InGaZnO4 (amorphous, quench rate = 3 K/ps), Ga atom (bonded to 4 O; 3.08 Å from the defect) at interstitial H (charge -1; as a hydroxyl; nearest metals Ga at 2.4 Å, In at 2.6 Å, Ga at 2.7 Å, Ga at 2.9 Å and Zn at 3.1 Å) by HSE06 on r2SCAN geometries (remark: such values missed their lab check; a learned potential made the glass; metals trap two of the electrons, and in HSE06 such forms are almost never as stable as charge +1) => ⁷¹Ga C_Q 21.7 MHz
amorphous Ga-Zn mixed oxide with a molar Ga-to-Zn ratio of 1:1, Ga atom (bonded to 4 O; 3.56 Å from the defect) at interstitial H (charge -1; as H on metal; nearest metals Zn at 1.7 Å, Zn at 1.9 Å, Ga at 2.4 Å, Ga at 3.2 Å and Zn at 3.3 Å) by LAK on r2SCAN geometries (remark: such values missed their lab check; a learned potential made the glass; usually not the lowest form at this charge) => ⁷¹Ga C_Q 27.4 MHz
amorphous In-Ga oxide (In:Ga = 3:1), Ga atom (bonded to 4 O; 2.30 Å from the defect) at interstitial H (charge +1; as a hydroxyl; nearest metals Ga at 2.3 Å, In at 2.6 Å, In at 2.8 Å, In at 3.0 Å and In at 3.0 Å) by LAK on r2SCAN geometries (remark: such values missed their lab check; a learned potential made the glass) => ⁷¹Ga C_Q 26.4 MHz
amorphous In-Ga mixed oxide with a molar In-to-Ga ratio of 1:1, Ga atom (bonded to 4 O; 3.93 Å from the defect) at an O vacancy (charge +2; the missing O was bonded to 2 In and 1 Ga; nearest metals In at 2.2 Å, In at 2.2 Å, Ga at 2.3 Å, Ga at 3.5 Å and Ga at 3.5 Å) by HSE06 on r2SCAN geometries (remark: such values missed their lab check; a learned potential made the glass; the sign means little, as η is near 1) => ⁷¹Ga C_Q 6.4 MHz